crystal	symmetry	method	remark	hole mass (harmonic mean over directions) [m_e]
Pb3CdSSeTe2	Cm, No. 8	vdW-DF2	-	0.234
NaLaOTe	P4/nmm, No. 129	PBEsol	doubtful	0.610